{"formula": "LaYCdZn", "sg": "P4mm", "xc": "MACE-MPA-0 (machine-learned potential)", "remark": "without LO-TO splitting", "maximum zone-center phonon frequency (no LO-TO splitting) [cm⁻¹]": 124}
{"formula": "TiZrSnSe6", "sg": "R3", "case": "on the lattice of HfZrSnSe6", "xc": "rVV10", "remark": "without LO-TO splitting", "maximum zone-center phonon frequency (no LO-TO splitting) [cm⁻¹]": 234}
{"formula": "NiAu", "sg": "P4/nmm", "xc": "DFT (PBEsol)", "remark": "without LO-TO splitting", "maximum zone-center phonon frequency (no LO-TO splitting) [cm⁻¹]": 241}
{"formula": "Ru₂CuAg", "sg": "Pmmm", "xc": "PET-OMAD-S (machine-learned potential)", "remark": "without LO-TO splitting", "maximum zone-center phonon frequency (no LO-TO splitting) [cm⁻¹]": 240}
{"formula": "NiCuSb₂", "sg": "P3̄m1", "case": "+2% (112̄0) biaxial strain, out-of-plane dimension fixed", "xc": "CHGNet 0.3.0 (machine-learned potential)", "remark": "without LO-TO splitting", "maximum zone-center phonon frequency (no LO-TO splitting) [cm⁻¹]": 154}
{"formula": "ZrPt₂Cu", "sg": "I4/mmm", "xc": "SevenNet-0 (machine-learned potential)", "remark": "without LO-TO splitting", "maximum zone-center phonon frequency (no LO-TO splitting) [cm⁻¹]": 170}
{"formula": "LiAlS₂", "sg": "R3̄m", "xc": "DFT (PBEsol)", "remark": "without LO-TO splitting", "maximum zone-center phonon frequency (no LO-TO splitting) [cm⁻¹]": 600}
{"formula": "Sc₂GeS", "sg": "R3̄m", "xc": "HSE06 hybrid DFT", "remark": "without LO-TO splitting", "maximum zone-center phonon frequency (no LO-TO splitting) [cm⁻¹]": 276}
{"formula": "ordered YHf₀.₇₅Zr₀.₂₅Sb", "sg": "C2/m", "xc": "DFT (PBEsol)", "remark": "without LO-TO splitting", "maximum zone-center phonon frequency (no LO-TO splitting) [cm⁻¹]": 213}
{"formula": "CoPt₃Al₄", "sg": "R3", "xc": "EAM (force field)", "remark": "without LO-TO splitting", "maximum zone-center phonon frequency (no LO-TO splitting) [cm⁻¹]": 324}
{"formula": "Nb₃Mo₅", "sg": "Cmmm", "xc": "PET-MAD-S 1.6 (machine-learned potential)", "remark": "without LO-TO splitting", "maximum zone-center phonon frequency (no LO-TO splitting) [cm⁻¹]": 220}
{"formula": "CsRbHOI", "sg": "Cm", "xc": "SevenNet-l3i5 (machine-learned potential)", "remark": "without LO-TO splitting", "maximum zone-center phonon frequency (no LO-TO splitting) [cm⁻¹]": 3677}
{"formula": "ordered Sr₀.₇₅Ca₀.₂₅Br₂", "sg": "I4/mmm", "xc": "DFT (PBEsol)", "remark": "without LO-TO splitting", "maximum zone-center phonon frequency (no LO-TO splitting) [cm⁻¹]": 155}
{"formula": "Cd4SSe2Te", "sg": "Pmm2", "xc": "Stillinger-Weber (force field)", "remark": "without LO-TO splitting", "maximum zone-center phonon frequency (no LO-TO splitting) [cm⁻¹]": 364}
{"formula": "Ga3AsS2", "sg": "Immm", "xc": "DFT (PBEsol)", "remark": "without LO-TO splitting", "maximum zone-center phonon frequency (no LO-TO splitting) [cm⁻¹]": 237}
{"formula": "GaB₃Sb₂As₂", "sg": "Cm", "xc": "DFT (PBEsol)", "remark": "without LO-TO splitting", "maximum zone-center phonon frequency (no LO-TO splitting) [cm⁻¹]": 628}
{"formula": "hexagonal PtSn", "xc": "r2SCAN meta-GGA", "remark": "without LO-TO splitting", "maximum zone-center phonon frequency (no LO-TO splitting) [cm⁻¹]": 187}
{"formula": "V3Pd", "sg": "Cmmm", "xc": "DFT (PBEsol)", "remark": "without LO-TO splitting", "maximum zone-center phonon frequency (no LO-TO splitting) [cm⁻¹]": 276}
{"formula": "ordered Ga₀.₇₅Al₀.₂₅Sb", "sg": "Amm2", "xc": "DFT (PBEsol)", "remark": "without LO-TO splitting", "maximum zone-center phonon frequency (no LO-TO splitting) [cm⁻¹]": 320}
{"formula": "CsBrCl₂", "sg": "R3̄m", "xc": "HISS", "remark": "without LO-TO splitting", "maximum zone-center phonon frequency (no LO-TO splitting) [cm⁻¹]": 290}
{"formula": "Y₂S₂Se", "sg": "Immm", "xc": "DFT-LDA", "remark": "without LO-TO splitting", "maximum zone-center phonon frequency (no LO-TO splitting) [cm⁻¹]": 314}
{"formula": "ordered Mg₀.₂Hg₀.₈Se₀.₄Te₀.₆", "sg": "R3m", "xc": "GAM", "remark": "without LO-TO splitting", "maximum zone-center phonon frequency (no LO-TO splitting) [cm⁻¹]": 233}
{"formula": "HgInPS", "sg": "R3m", "xc": "r2SCAN meta-GGA", "remark": "without LO-TO splitting", "maximum zone-center phonon frequency (no LO-TO splitting) [cm⁻¹]": 327}
{"formula": "MgSn₅", "sg": "Cmmm", "xc": "HSE06 hybrid DFT", "remark": "doubtful: it relaxed to a cell whose proportions differ from the given one's by over 8%; without LO-TO splitting", "maximum zone-center phonon frequency (no LO-TO splitting) [cm⁻¹]": 154}
{"formula": "ScTaO4", "sg": "C2/c", "xc": "r2SCAN meta-GGA", "remark": "without LO-TO splitting", "maximum zone-center phonon frequency (no LO-TO splitting) [cm⁻¹]": 822}
{"formula": "ordered Hf₀.₇₅Ti₀.₂₅P", "sg": "P3m1", "case": "under an applied pressure of 2.5 GPa", "xc": "r2SCAN meta-GGA", "remark": "without LO-TO splitting", "maximum zone-center phonon frequency (no LO-TO splitting) [cm⁻¹]": 399}
{"formula": "Rb3TeF", "sg": "Pm-3m", "case": "+3% biaxial strain in the (001) plane, other dimensions held", "xc": "DFT-LDA", "remark": "without LO-TO splitting", "maximum zone-center phonon frequency (no LO-TO splitting) [cm⁻¹]": 212}
{"formula": "LiBiF₆", "sg": "P312", "xc": "DFT (PBEsol)", "remark": "without LO-TO splitting", "maximum zone-center phonon frequency (no LO-TO splitting) [cm⁻¹]": 536}
{"formula": "Pd₂In₃", "sg": "P3̄m1", "case": "biaxial ε∥ = -0.8%, (0001) plane", "xc": "r2SCAN meta-GGA", "remark": "doubtful: the k-mesh, or the interpolation on it, may be too coarse; without LO-TO splitting", "maximum zone-center phonon frequency (no LO-TO splitting) [cm⁻¹]": 177}
{"formula": "antiperovskite Sr₃PbO", "sg": "Pm3̄m", "xc": "DFT (PBEsol)", "remark": "without LO-TO splitting", "maximum zone-center phonon frequency (no LO-TO splitting) [cm⁻¹]": 239}
{"formula": "Mo2Ru3Ni", "sg": "P-6m2", "case": "+2.25% shear strain between [11-20] and [1-100]", "xc": "SevenNet-l3i5 (machine-learned potential)", "remark": "without LO-TO splitting", "maximum zone-center phonon frequency (no LO-TO splitting) [cm⁻¹]": 236}
{"formula": "Pt₂CoAl₃", "sg": "P4/mmm", "xc": "PET-OMAD-S (machine-learned potential)", "remark": "without LO-TO splitting", "maximum zone-center phonon frequency (no LO-TO splitting) [cm⁻¹]": 345}